{"formula": "CaCd", "sg": "Pm-3m, No. 221", "case": "cell parameters taken from SrCd", "xc": "DFT-PBE", "mean nearest-neighbor separation [Å]": 3.526, "mean Ca-site bond distance (CN = 8) [Å]": 3.526}
{"formula": "Ta2NbMoP4", "sg": "P3m1, No. 156", "case": "+4.5% (0001) biaxial strain, out-of-plane dimension fixed", "xc": "DFT-r2SCAN", "mean nearest-neighbor separation [Å]": 2.572, "shortest Mo–X distance (X in the first shell) [Å]": 2.537, "longest Mo bond length in the first coordination shell [Å]": 2.539}
{"formula": "Zr4Co7Ge6", "sg": "Im-3m, No. 229", "case": "+1% strain along [110], no Poisson relaxation", "xc": "DFT-PBE", "mean nearest-neighbor separation [Å]": 2.523, "shortest Co–X distance (X in the first shell) [Å]": 2.433, "longest Co bond length in the first coordination shell [Å]": 2.529}
{"formula": "SrSn2As2", "sg": "R-3m, No. 166", "case": "+1.6% (0001) biaxial strain, out-of-plane dimension fixed", "xc": "DFT-PBEsol", "mean nearest-neighbor separation [Å]": 2.882, "shortest Sn–X distance (X in the first shell) [Å]": 2.817, "longest Sn bond length in the first coordination shell [Å]": 2.817}
{"formula": "Cs2NaBiI6", "sg": "Fm-3m", "case": "+1.5% biaxial strain in the (111) plane, other dimensions held", "xc": "DFT-r2SCAN", "mean nearest-neighbor separation [Å]": 3.346, "shortest Bi–X distance (X in the first shell) [Å]": 3.079, "longest Bi bond length in the first coordination shell [Å]": 3.079}
{"formula": "CoNiAl2", "sg": "P4/mmm, No. 123", "case": "strained +1.5% in shear between [100] and [001]", "xc": "DFT-PBE", "mean nearest-neighbor separation [Å]": 2.472, "shortest Al–X distance (X in the first shell) [Å]": 2.465, "longest Al bond length in the first coordination shell [Å]": 2.896}
{"formula": "HfTiO4", "sg": "Pmn21", "case": "+2.25% biaxial strain in the (001) plane, other dimensions held", "xc": "DFT-PBEsol", "mean nearest-neighbor separation [Å]": 1.909, "shortest Ti–X distance (X in the first shell) [Å]": 1.809, "longest Ti bond length in the first coordination shell [Å]": 2.041}
{"formula": "MoReS2Se2", "case": "nanosheet, isotropic in-plane strain of -1.6%", "xc": "DFT-PBE", "mean nearest-neighbor separation [Å]": 2.434, "distance between the outermost atomic planes [Å]": 3.525, "shortest Mo–X distance (X in the first shell) [Å]": 2.403, "longest Mo bond length in the first coordination shell [Å]": 2.589}
{"formula": "Zr4CoAu", "sg": "I422", "case": "+2.4% shear strain between [100] and [001]", "xc": "DFT-PBE", "mean nearest-neighbor separation [Å]": 2.769, "shortest Au–X distance (X in the first shell) [Å]": 2.671, "longest Au bond length in the first coordination shell [Å]": 2.861}
{"formula": "ordered Sr0.5Ca0.5Zr0.5Ti0.5O3", "sg": "P4/n, No. 85", "case": "+2.4% strain along [110], no Poisson relaxation", "xc": "DFT-PBE", "mean nearest-neighbor separation [Å]": 2.108, "shortest Sr–X distance (X in the first shell) [Å]": 2.614, "longest Sr bond length in the first coordination shell [Å]": 2.845}
{"formula": "ordered PtGe0.125Si0.875", "sg": "Pm, No. 6", "case": "-2.25% (010) biaxial strain, out-of-plane dimension fixed", "xc": "DFT-r2SCAN", "mean nearest-neighbor separation [Å]": 2.405, "shortest Pt–X distance (X in the first shell) [Å]": 2.384, "longest Pt bond length in the first coordination shell [Å]": 2.927}
{"formula": "RbLuSe2", "sg": "R-3m, No. 166", "case": "+3% strain along [0001], no Poisson relaxation", "xc": "DFT-PBE", "mean nearest-neighbor separation [Å]": 3.024, "shortest Lu–X distance (X in the first shell) [Å]": 2.862, "longest Lu bond length in the first coordination shell [Å]": 2.862}
{"formula": "MgZn4S5", "sg": "R3m", "case": "+3% biaxial strain in the (0001) plane, other dimensions held", "xc": "DFT-PBEsol", "mean nearest-neighbor separation [Å]": 2.362, "shortest S–X distance (X in the first shell) [Å]": 2.347, "longest S bond length in the first coordination shell [Å]": 2.487}
{"formula": "cubic CsSnI3", "sg": "Pm-3m, No. 221", "case": "-2.4% (111) biaxial strain, out-of-plane dimension fixed", "xc": "DFT-PBEsol", "mean nearest-neighbor separation [Å]": 3.274, "shortest Cs–X distance (X in the first shell) [Å]": 4.250, "longest Cs bond length in the first coordination shell [Å]": 4.320}
{"formula": "ordered Sn0.25Si0.75O2", "sg": "C2, No. 5", "case": "+3% (001) biaxial strain, out-of-plane dimension fixed", "xc": "DFT-PBEsol", "mean nearest-neighbor separation [Å]": 1.650, "shortest O–X distance (X in the first shell) [Å]": 1.616, "longest O bond length in the first coordination shell [Å]": 1.636}
{"formula": "NiAsSe", "sg": "Immm, No. 71", "case": "cell parameters taken from NiAsTe", "xc": "DFT-PBEsol", "mean nearest-neighbor separation [Å]": 2.383, "mean Se-site bond distance (CN = 2) [Å]": 2.312}
{"formula": "TaSnS3Se", "case": "sheet, +1% biaxial strain in its plane", "xc": "DFT-PBEsol", "mean nearest-neighbor separation [Å]": 2.480, "distance between the outermost atomic planes [Å]": 2.951, "shortest Ta–X distance (X in the first shell) [Å]": 2.351, "longest Ta bond length in the first coordination shell [Å]": 2.656}
{"formula": "CdSnZnO3", "sg": "P4mm", "case": "on the lattice of MgSnZnO3", "xc": "rev-vdW-DF2", "mean nearest-neighbor separation [Å]": 2.127, "mean Cd-site bond distance (CN = 4) [Å]": 2.242}
{"formula": "BiSbSe3", "case": "nanosheet, isotropic in-plane strain of +2%", "xc": "DFT-PBEsol", "mean nearest-neighbor separation [Å]": 2.862, "distance between the outermost atomic planes [Å]": 6.772, "shortest Se–X distance (X in the first shell) [Å]": 2.807, "longest Se bond length in the first coordination shell [Å]": 3.060}
{"formula": "CaHF", "sg": "F-43m", "case": "on the lattice of CdHF", "xc": "DFT-PBE", "mean nearest-neighbor separation [Å]": 2.327, "mean Ca-site bond distance (CN = 8) [Å]": 2.327}
{"formula": "TiHfCO", "sg": "R3m", "case": "on the lattice of TiHfCN", "xc": "DFT-PBEsol", "mean nearest-neighbor separation [Å]": 2.167, "mean O-site bond distance (CN = 6) [Å]": 2.266}
{"formula": "ordered Sc0.8In0.2N", "sg": "R-3m, No. 166", "case": "+2% (0001) biaxial strain, out-of-plane dimension fixed", "xc": "DFT (LDA)", "mean nearest-neighbor separation [Å]": 2.256, "shortest N–X distance (X in the first shell) [Å]": 2.234, "longest N bond length in the first coordination shell [Å]": 2.312}
{"formula": "ordered Mg0.5Zn0.5SiN2", "sg": "P21, No. 4", "case": "-4.5% strain along [001], no Poisson relaxation", "xc": "DFT-PBE", "mean nearest-neighbor separation [Å]": 1.804, "shortest Si–X distance (X in the first shell) [Å]": 1.723, "longest Si bond length in the first coordination shell [Å]": 1.756}
{"formula": "LaCrO3", "sg": "R-3c, No. 167", "case": "+1.5% strain along [0001], no Poisson relaxation", "xc": "DFT-PBEsol", "mean nearest-neighbor separation [Å]": 2.050, "shortest La–X distance (X in the first shell) [Å]": 2.417, "longest La bond length in the first coordination shell [Å]": 2.744}